First-principles data

- α-elemental tantalum: DFT (LDA) (remark: doubtful) density of states within about 0.2 eV of the Fermi level 1.285 states/eV per atom, elastic constant C11 297.0 GPa, elastic constant C12 177.2 GPa; vs measured: C11 = 260.23 GPa (cubic, single crystal, 298 K), C12 = 161 GPa (single crystal, 300 K)
- trigonal CsW3Cl9 (space group P-3, No. 147), -0.8% biaxial strain in the (0001) plane: optB88-vdW (remark: doubtful: the average over energy may be far from the value at the Fermi level itself, and can even change the other way) density of states within about 0.4 eV of the Fermi level 0.397 states/eV per atom
- tetragonal GeTiO3 (space group P4mm, No. 99): TPSS volume 12.5 Å³/atom
- Sn5Ge6Si3 (space group R3m), -0.5% biaxial strain in the (0001) plane: PET-OMat-S+D3(BJ) (machine-learned potential) energy relative to the unstrained cell 0.484 meV/atom, mean in-plane stress, positive in tension -0.596 GPa
- tetragonal K3NbO8 (space group I-42m, No. 121): PET-OMAD-S (machine-learned potential) volume 15.0 Å³/atom
- La2NiAlO6 (space group P4/mmm): DFT-PBEsol volume 10.8 Å³/atom
- orthorhombic ordered Si0.5Ge0.5O2 (space group Cmmm, No. 65): DFT-PBE static permittivity 13.4
- hcp palladium: CHGNet 0.3.0 (machine-learned potential) lowest optical phonon at the zone centre (negative if imaginary) 69.30 cm⁻¹